| crystal | space group | method | remark | theoretical minimum direct band gap [eV] |
|---|---|---|---|---|
| Ba3Tm4O9 | #146 | HSE06 | 4f levels left out | 5.19 |